Crystal	Symmetry	System	Theory	Result
Ga2AlInAs2Sb2	Pm	2 + 2 superlattice	PBEsol	average distance between Al and its 4 nearest neighbours 2.553 Å; average distance between In and its 4 nearest neighbours 2.685 Å
AlGaAsP	Pmm2	2 + 2 superlattice	PBE	average distance between Al and its 4 nearest neighbours 2.446 Å